First-principles data

| formula | system | theory | remark | change in adsorption energy from the clean surface (positive if weaker) [eV] |
|---|---|---|---|---|
| Ni(CH2CHCH2)Cp adsorbed on Ni/Si-terminated NiSi(111) precovered with 7.8 Ni per nm² | 1.16 nm² cell | RPBE//rev-vdW-DF2 | the same calculation in rev-vdW-DF2 missed its lab check on clean surfaces; it binds differently on the clean surface | -0.95 |
| SiH3N(CH3)2 adsorbed on Si-terminated tetragonal MoSi2(112) precovered with 3.6 (Cp) per nm² | supercell area of 1.65 nm² | optB88-vdW//rev-vdW-DF2 | the same calculation in rev-vdW-DF2 missed its lab check on clean surfaces; the search may have missed a lower arrangement of the layer; the clean surface's cell may differ in width; it binds differently on the clean surface | 0.76 |
| MoF$_5$ on CO-precovered Mo(110) (10.7 CO/nm²) | supercell area of 1.12 nm² | rev-vdW-DF2 | this method missed its lab check on clean surfaces; an adsorbed state may be short-lived; it may split as it lands; it binds differently on the clean surface | 2.63 |
| SiH3 adsorbed on Si-terminated tetragonal WSi2(112) precovered with 16.9 F per nm² | 1.24 nm² cell | optB88-vdW//rev-vdW-DF2 | the same calculation in rev-vdW-DF2 missed its lab check on clean surfaces; the surface itself rearranges; the layer rearranges into a higher form than its reference, and a lower one may exist; an adsorbed state may be short-lived; the layer has a lower arrangement that the search missed; may include a further rebuilding of the surface | 1.08 |
| N$_2$H$_4$/Ru(0001) precovered with dmbd at a density of 1.3 nm⁻² | 1.59 nm² cell, dmbd: 2,3-dimethylbutadiene | optB88-vdW//rev-vdW-DF2 | the same calculation in rev-vdW-DF2 missed its lab check on clean surfaces; the clean surface's cell may differ in width | 0.25 |
| H(ads) on Ir(111) precovered with C5H5 at 2.5 groups/nm² | supercell area of 1.61 nm² | optB88-vdW//rev-vdW-DF2 | the same calculation in rev-vdW-DF2 missed its lab check on clean surfaces; the clean surface's cell may differ in width | 0.04 |
| Ni(acac)2 adsorbed on Al/Ni-terminated NiAl(110) precovered with 4.9 C2H5 per nm² | 1.64 nm² cell, acac: acetylacetonate | RPBE//rev-vdW-DF2 | the same calculation in rev-vdW-DF2 missed its lab check on clean surfaces; it binds differently on the clean surface | 0.32 |
| Si2H6 adsorbed on Co/Si-terminated CoSi(100) precovered with 8.5 Cl per nm² | 1.17 nm² cell | rev-vdW-DF2 | this method missed its lab check on clean surfaces; the surface itself rearranges; it may split as it lands; an adsorbed state may be short-lived; it binds differently on the clean surface | 1.96 |
| monatomic nitrogen adsorbed on the (111) facet of Rh after adsorption of ethyl-Cp groups to an areal density of 1.9 nm⁻² | supercell area of 1.57 nm² | r²SCAN+rVV10//rev-vdW-DF2 | the same calculation in rev-vdW-DF2 missed its lab check on clean surfaces; the slab's lower magnetic state isn't used; the clean surface's cell may differ in width | 0.08 |
| CH$_3$C(C)NC(ads) on (Al,Co)-terminated CoAl(110) with preadsorbed Al (14.3 nm⁻²) | supercell area of 0.91 nm² | r²SCAN+rVV10//rev-vdW-DF2 | the same calculation in rev-vdW-DF2 missed its lab check on clean surfaces; the energy of spin polarization is rev-vdW-DF2's; the program warned about an electronic state; the slab's lower magnetic state isn't used | 0.93 |
| Co(tmeda)Cl2 adsorbed on Si-terminated CoSi2(111) precovered with 2.7 N(CH3)2 per nm² | 1.49 nm² cell, tmeda: tetramethylethylenediamine | r²SCAN+rVV10//rev-vdW-DF2 | the same calculation in rev-vdW-DF2 missed its lab check on clean surfaces; a bond is so stretched that an adsorbate may be little more than its pieces; includes a transfer of charge that depends on the cell, and is probably overstated; an adsorbed state may be short-lived; it binds differently on the clean surface | 0.68 |
| SiH$_4$ adsorbed on Si-terminated MnP-structured RhSi(011) (b < a < c) precovered with 8.8 Cl nm⁻² | supercell area of 1.58 nm² | optB88-vdW//rev-vdW-DF2 | the same calculation in rev-vdW-DF2 missed its lab check on clean surfaces; it binds differently on the clean surface | 0.10 |